DFT (r2SCAN) gives CuAgSn2N2O2 (Pm, #6) (on the lattice of CuAgGe2N2O2) a density of states within about 0.2 eV of the Fermi level of 0.060 states/eV per atom.

rVV10 gives Al5P2As2Bi (R3m) a density of states within about 0.2 eV of the Fermi level of 0.085 states/eV per atom.

LAK predicts that TaIrNi (P6_3/mmc, #194) has a density of states within about 0.2 eV of the Fermi level of 0.265 states/eV per atom.

DFT (PBEsol) gives SrAgGa2Sn (Imm2, #44) a density of states within about 0.2 eV of the Fermi level of 0.320 states/eV per atom, a Drude plasma energy (mean over directions) of 4.954 eV and a resistivity times mean free path, ρλ (mean over directions) of 16.96 10⁻¹⁶ Ω m².

r²SCAN+rVV10 gives L12 Ag3In a density of states within about 0.2 eV of the Fermi level of 0.283 states/eV per atom and a mean Fermi velocity of 12.84 10⁵ m/s.

DFT (PBEsol) predicts that Zr2W3N5 (P-6m2) (on the lattice of Ti2W3N5) has a density of states within about 0.2 eV of the Fermi level of 0.282 states/eV per atom.

vdW-DF3-opt2 gives TiMnRhPb (F-43m) a density of states within about 0.2 eV of the Fermi level of 0.456 states/eV per atom and a mean Fermi velocity of 1.522 10⁵ m/s.

DFT (PBEsol) predicts that Ta3B4 (Immm, #71) has a density of states within about 0.2 eV of the Fermi level of 0.264 states/eV per atom.